crystal  space group  method  min. optical phonon freq. at Γ (imag. as negative) [cm-1]
Cr7Nb  I4/mmm  PET-OMat-S (machine-learned potential)  161.2
Cu2TeI6  R-3  PET-OMat-S+D3(BJ) (machine-learned potential)  29.50